| formula | case | functional | remark | result |
|---|---|---|---|---|
| thermal ALD of MoSi2 on Mo/Si-terminated tetragonal MoSi2(110) from MoOCl4, then SiHCl3, then H2 | doses: 10 Pa for 2 s then 100 Pa for 10 s then 100 Pa for 10 s, with 5 s purges | a mean-field microkinetic model on RPBE//rev-vdW-DF2 (worse than guessing on published processes) | this model missed its lab check; some by-products' volatility is assumed; no growth of MoSi2; that may be false, as this functional puts deposition too far uphill; the amount may depend on the film's assumed reach | net growth per cycle of molybdenum at a deposition temperature of 200 °C 0.00 atoms/nm²; net growth per cycle of silicon at a deposition temperature of 200 °C 0.00 atoms/nm² |
| thermal ALD of Mo on Mo(321) from Mo(PhEt)2, then O3 | doses: 10 Pa for 2 s then 100 Pa for 10 s, with 5 s purges, PhEt: ethylbenzene | a mean-field microkinetic model on rev-vdW-DF2 (worse than guessing on published processes) | this model missed its lab check; the growth of metal is probably false, as such processes give oxides; every site acts as a step edge in the model; the precursor already loosens a ligand as it lands; the model has no sink for the precursor's carbon, so any that stays limits growth; saturation is unsure, as dense layers rebuild the surface; by-products leave only because the model's crowding weakens their binding; self-limited growth | net growth per cycle of molybdenum at a deposition temperature of 400 °C 18 atoms/nm² |